Li2Ca4PNSe2 in I4/mmm, #139 was studied in SCAN+rVV10 (remark: doubtful: the cell and its end members may not have kept one structure), where its energy of mixing from LiCa2NSe and LiCa2PSe in the P4/mmm structure equals -17.36 meV/atom.